Calculated properties

Q: What does r²SCAN give for double perovskite NaBa2ReO6?
A: The density is 6.75 g/cm^3, the E_compound − E_competing phases is -100 meV per atom and the atomisation energy per atom is 5.50 eV atom⁻¹.

Task: estimate the r²SCAN result for Zr4As5 (P63/mmc, #194).
Answer: density 6.25 g/cm^3, atomisation energy per atom 5.21 eV atom⁻¹ and density of states at the Fermi energy 0.402 per eV per atom

Q: What does r2SCAN+U give for Cu2MoO4 (I41/a)?
A: The density is 3.58 g/cm^3 and the E_compound − E_competing phases is 158 meV per atom.

Q: What does r²SCAN give for MgHfSe3 (R-3)?
A: The density is 6.10 g/cm^3, the E_compound − E_competing phases is 60 meV per atom and the atomisation energy per atom is 4.59 eV atom⁻¹.

Task: estimate the r²SCAN result for Ru8Os8Si16H (I4mm, #107) (spin-restricted).
Answer: density 11.39 g/cm^3, atomisation energy per atom 6.25 eV atom⁻¹ and density of states at the Fermi energy 0.137 per eV per atom

Task: estimate the r2SCAN+U result for NaCaMnV2(PO4)3 (C2/c).
Answer: density 3.67 g/cm^3 and E_compound − E_competing phases 11 meV per atom

Task: estimate the r²SCAN result for LiCuMg11Zn15Te27 (R3m, #160).
Answer: density 4.79 g/cm^3 and atomisation energy per atom 2.69 eV atom⁻¹

Task: estimate the r2SCAN+U result for Tl4Ca8FeTiNb10O39 (P1, #1).
Answer: density 5.24 g/cm^3 and E_compound − E_competing phases 36 meV per atom

Q: What does r2SCAN+rVV10 give for LaNd6BiO12 (R-3, #148)?
A: The density is 6.76 g/cm^3 and the E_compound − E_competing phases is 63 meV per atom.

Task: estimate the r²SCAN result for AuCu3-type MgPd3.
Answer: density 9.39 g/cm^3, E_compound − E_competing phases 8 meV per atom, atomisation energy per atom 3.96 eV atom⁻¹ and density of states at the Fermi energy 0.92 per eV per atom

Task: estimate the r²SCAN result for YBiO4 (P2/c, #13).
Answer: density 7.61 g/cm^3, E_compound − E_competing phases -7 meV per atom and atomisation energy per atom 5.14 eV atom⁻¹

Q: What does r²SCAN give for ordered BaPtCd0.5Zn0.5 (P-4m2, #115)?
A: The density is 8.85 g/cm^3, the atomisation energy per atom is 3.65 eV atom⁻¹ and the density of states at the Fermi energy is 0.211 per eV per atom.